According to r²SCAN+rVV10, SrCuAs(10$\bar{1}$0)/SrTiO$_{3}$(100) has an interfacial work of separation of 0.936 J/m², a shortest nearest-neighbour distance across the interface of 1.99 angstrom and an interface dipole Δ of -0.0999 eV.